OH-terminated m-HfO₂(1̄11) (terminal OH: 2.3 nm⁻², bridging OH: 2.3 nm⁻²), surface Hf atom (bonded to 6 O, and to N of the adsorbate; 1.8 Å below the adsorbate-free surface's top heavy atom) beside intact adsorbed HNMe2, coverage 0.76 per nm² by PBEsol ΔSCF on r²SCAN+rVV10 geometries (remark: its lab check passed, but had no case like this; less sure for a transition metal in a compound) => Hf 4f7/2 BE shift from the substrate signal 0.12 eV